{"formula": "gas-phase dissociation GaCl2(NEtMe)⁻ → GaCl(NEtMe)⁻ + Cl", "xc": "ωB97M-V//ωB97X-D3(BJ)", "remark": "not checked against measurements", "ΔE of dissociation at 0 K [eV]": 3.14}
{"formula": "a-HfO2 (6.7 OH/nm²)", "case": "reaction O-H* + HfCp(NMe2)3 → O-Hf(C5H5)(NMe2)2* + HNMe2 (HfCp(NMe2)3 = (cyclopentadienyl)tris(dimethylamido)hafnium) at a full inhibitor layer of hexanethiol (bound by HexSH + OH* → C6H13S* + H2O; 4.2 per nm²), less one molecule per cell,, cell footprint 1.19 nm²", "xc": "HSE06-D3(BJ)//r2SCAN+rVV10", "remark": "not checked against measurements; a surface atom is drawn up, over an unknown barrier; an unconfirmed saddle; one patch of a glass that a learned potential made", "apparent barrier (transition state vs. separated reactants) [eV]": 0.90, "activation barrier relative to the adsorbed state [eV]": 1.84, "ΔE‡ shift of the TS level by the inhibitor (inhibited − uninhibited, best site on each) [eV]": 2.65}
{"formula": "gaseous SiS2", "case": "name: silicon disulfide", "xc": "binary-encounter-Bethe (BEB) theory on Hartree-Fock orbitals with an ωB97M-V threshold", "remark": "not checked against measurements", "Maxwellian electron-impact ionization rate coefficient at Te = 2 eV [m³/s]": 3.4e-16, "Maxwellian electron-impact ionization rate coefficient at Te = 3 eV [m³/s]": 2.8e-15, "Maxwellian electron-impact ionization rate coefficient at Te = 5 eV [m³/s]": 1.8e-14, "Maxwellian electron-impact ionization rate coefficient at Te = 10 eV [m³/s]": 8.3e-14}
{"formula": "AlIr", "sg": "Pm-3m, No. 221", "case": "1/2[1-11](110) slip, εxx = εyy = +2%, with x and y in the plane", "xc": "RPBE on r2SCAN geometries", "remark": "not checked against measurements; the energy rises all the way to the end", "γ_usf with in-plane atomic positions held fixed and relaxation along the plane normal [mJ/m²]": 1401}
{"formula": "gaseous Nb(SiH3)Cl4⁻", "case": "doublet, anion of: tetrachloro(silyl)niobium", "xc": "ωB97X-D3(BJ)", "Nb partial atomic charge (Hirshfeld) [e]": 0.47, "silyl Hirshfeld charge [e]": -0.26, "lowest Cl Hirshfeld atomic charge [e]": -0.34, "most positive Cl net atomic charge by Hirshfeld partitioning [e]": -0.27, "integrated spin density on the Nb atom (Hirshfeld partitioning)": 0.81, "Hirshfeld spin population on the SiH₃ ligand": 0.02}
{"formula": "amorphous SiO2 with 1.4 free OH per nm²", "case": "reaction Si* + HCOOH(g) → Si(HCOO)* + H* (on O) at a top Si atom (originally bonded to 4 O), simulation cell with a 1.45 nm² cross-section parallel to the surface", "xc": "RPBE//r2SCAN+rVV10", "remark": "not checked against measurements; one patch of a glass that a learned potential made; the site is in a strained three-membered ring; the surface is metastable, as it has a lower form", "ΔE_uptake of the ligand [eV]": -0.54}
{"formula": "InF3(01-12) slab", "case": "reaction In(HCOO)2* + F* + HCOOH(g) → In(HCOO)3* + HF(g) at a top In atom (originally bonded to 6 F), simulation cell with a 1.17 nm² cross-section parallel to the surface", "xc": "RPBE//r2SCAN+rVV10", "remark": "not checked against measurements; a state may be metastable", "ΔE_uptake of the ligand [eV]": 0.58}
{"formula": "gaseous RuCp(dmpd)", "case": "name: (cyclopentadienyl)(2,4-dimethylpentadienyl)ruthenium", "xc": "ωB97M-V//ωB97X-D3(BJ)", "proportion of Ru 4d character in the vertically ionised molecular orbital [%]": 79, "proportion of C 2p character in the vertically ionised molecular orbital [%]": 17, "r.m.s. radius of the orbital that loses an electron on vertical ionisation [Å]": 1.4}
{"formula": "CNH* -> NH* + C* at the Si-terminated tetragonal MoSi2 (112) surface", "xc": "harmonic transition-state theory on rev-vdW-DF2", "remark": "this method missed its lab check on barriers; the surface itself rearranges; the barrier may be too low, as DFT didn't follow the whole path", "base-10 logarithm of the per-site reverse rate constant in s⁻¹ at 300 °C and unit coverages": 2.4}
{"formula": "elementary step *NO → *N + *O on the Al/Co-terminated (110) surface of CoAl", "xc": "harmonic transition-state theory on rev-vdW-DF2", "remark": "this method missed its lab check on barriers", "log10 of the forward rate constant in s⁻¹ at 200 °C": 9.3, "log10 of the forward rate constant in s⁻¹ at 300 °C": 9.9, "log10 of the forward rate constant in s⁻¹ at 400 °C": 10.3, "base-10 logarithm of the per-site reverse rate constant in s⁻¹ at 300 °C and unit coverages": -8.9}
{"formula": "gaseous Ti(SiH3)Cl3⁻", "case": "doublet, anion of: trichloro(silyl)titanium", "xc": "ωB97X-D3(BJ)", "lowest Hirshfeld spin population among the chlorine atoms": 0.00, "maximum Hirshfeld Nα − Nβ on one Cl atom": 0.03}
{"formula": "TiBr adsorbate on (021)-oriented C49 TiSi2 terminated by its Si plane (lattice constants a < c < b)", "xc": "rev-vdW-DF2", "sum of net atomic Bader charges over the adsorbate [e]": 0.65, "adsorption-induced work function change at a coverage of one adsorbate per 1.36 nm² [eV]": 0.25, "highest-frequency harmonic mode of the adsorbate [1/cm]": 351}
{"formula": "a-HfOF2", "case": "reaction Hf(CH3)* + F* + CH4(g) → Hf(CH3)2* + HF(g) at a top Hf atom (originally bonded to 6 F), simulation cell with a 1.39 nm² cross-section parallel to the surface", "xc": "rev-vdW-DF2//r2SCAN+rVV10", "remark": "not checked against measurements; one site of one small amorphous model", "ΔE_uptake of the ligand [eV]": 2.67}
{"formula": "hexagonal La2O3", "sg": "P-3m1", "case": "Ti on La's site, in its lowest form at each charge", "xc": "r2SCAN", "remark": "not checked against measurements", "(0/+1) CTL above the VBM [eV]": 3.60, "pressure coefficient of the energy separation from the VBM up to the (+1/0) level [meV/GPa]": -20, "pressure coefficient of EC − ε(+1/0) [meV/GPa]": 21}
{"formula": "wurtzite AlN with Zn on 16.7% of the cation sites and Si on 16.7% of the cation sites", "case": "(0001) film at -2% biaxial strain, one quasi-random Al32Zn8Si8N48 cell", "xc": "LDA", "remark": "not checked against measurements", "static dielectric constant perpendicular to c at fixed strain": 8.50, "static relative permittivity εr along c at constant strain": 9.73}
{"formula": "w-Al0.704Sc0.296N with a 180° domain wall on (10-10)", "case": "zigzag inversion domain boundary (IDB*), single random configuration of 216 sites", "xc": "PBEsol on r2SCAN+rVV10 geometries", "remark": "not checked against measurements", "domain wall energy [mJ/m²]": 156, "average barrier to domain-wall displacement by one step with the wall constrained to stay planar [mJ/m²]": 335}
{"formula": "Ba,W-codoped polar orthorhombic ZrO2 (Pca2₁) with 6.25% Ba and 6.25% W on the cation sites", "case": "0 GPa, Zr28Ba2W2O64 quasirandom supercell, single configuration, single domain, 1-axis on the long axis, 3-axis on the polarization vector as defined from cubic fluorite", "xc": "HSE06", "remark": "not checked against measurements; the polar phase is strongly distorted; functionals disagree widely", "d33,f (clamped film, along c) [pm/V]": -12.41}
{"formula": "amorphous SiBCN with 8% H (modelled as Si28B24N54C8H10)", "case": "reaction B-N + H2 → B-H + H-N of one molecule with one B-N bond, at one 1.49 Å bond picked as typical, with the attacked B bonded to 2 N and 1 C, and the leaving N to 1 B and 2 Si at angles of 104° and 129° to the bond", "xc": "PBE0-D3(BJ) on r2SCAN+rVV10 geometries", "remark": "the same calculation in r2SCAN+rVV10 missed its lab check on reaction energies; the glass is a bond-switching model; this glass's gap and easiest reactions may be those of defects", "E(product) − E(empty glass) − E(free molecule) [eV]": 0.24}
{"formula": "one Ni atom on free-standing graphene with a divacancy whose 4 rim atoms are replaced by N", "case": "where it lands", "xc": "r2SCAN+rVV10", "atoms-in-molecules (AIM) charge on Ni [e]": 0.98, "Hirshfeld atomic spin moment, Ni [μB]": 0.00, "total magnetization [μB]": 0, "d_min(Ni–N) [Å]": 1.87}
{"formula": "NbSi2", "sg": "P6_222, No. 180", "case": "Ti atom occupying a Nb lattice site (TiNb)", "xc": "r2SCAN + defect scattering theory", "remark": "not checked against measurements", "average residual resistivity per at.% over crystal directions, dilute limit [μΩ cm per at.%]": 10.7, "a-axis residual resistivity per atomic percent in the dilute limit [μΩ cm per at.%]": 13.8, "c-axis residual resistivity per atomic percent in the dilute limit [μΩ cm per at.%]": 4.50}
{"formula": "amorphous In-Ga-Zn oxide (In:Ga:Zn = 1:4:1)", "case": "In atom (neighbours O at 2.09, 2.11, 2.13, 2.17 and 2.22 Å; nearest metal Ga at 3.08 Å; 2.53 Å from the defect) at an O vacancy (charge +1; the missing O was bonded to 1 In and 3 Ga; nearest metals Ga at 1.8 Å, Ga at 2.1 Å, Ga at 2.5 Å, In at 2.5 Å and Ga at 3.2 Å)", "xc": "LAK on r2SCAN geometries", "remark": "not checked against measurements; a learned potential made the glass; the isotropic part lacks core polarization; this form is never the stable one in HSE06", "isotropic ¹¹⁵In HFCC [MHz]": 12.1, "smallest-magnitude principal value of the ¹¹⁵In hyperfine tensor [MHz]": 11.0, "¹¹⁵In A-tensor principal value (middle by absolute value) [MHz]": 12.3, "principal hyperfine parameter Aii of ¹¹⁵In (largest in magnitude) [MHz]": 13.1}
{"formula": "an O vacancy with added H and F near the interface of amorphous SiO2 on amorphous InGaZnO4 (model 2)", "case": "1.7 Å into the amorphous SiO2 from interface 1", "xc": "HISS", "remark": "one site in one model; the defect moves or rebonds away from this site; the same calculation in HSE06 missed its lab check", "(+2/0) charge transition level above the a-InGaZnO4 VBM [eV]": 2.21}
{"formula": "diamond-cubic Ge", "case": "In_i diffusion, path: the lowest for long-range travel, charge +1", "xc": "HSE06", "remark": "a rival form or path lies close; the same calculation in r2SCAN missed its lab check", "ΔVm (> 0 if the migration barrier rises under compression) [Å^3]": 6.2, "lowest slope of migration energy vs. tensile biaxial strain in the (001) plane among hop orientations [meV/%]": -39, "dE_m/dε for in-plane biaxial strain, (001) plane (ε > 0 in tension, max. over orientations) [meV/%]": -31, "smallest signed change in migration barrier per unit tensile strain over all orientations, uniaxial stress along [110] [meV/%]": -63, "max. dE_m/dε over orientations (uniaxial stress ∥ [110], tensile ε > 0) [meV/%]": 24}
{"formula": "ligand dissociation step AlH(acac)(ad) → AlH(ad) + acac(ad) on the Al/Rh-terminated (110) face of RhAl", "case": "acac: acetylacetonate", "xc": "optB88-vdW//rev-vdW-DF2", "remark": "the same calculation in rev-vdW-DF2 missed its lab check; the saddle has no imaginary mode on a rigid slab; DFT didn't follow the whole path", "transition-state energy relative to the adsorbed reactant [eV]": 1.99}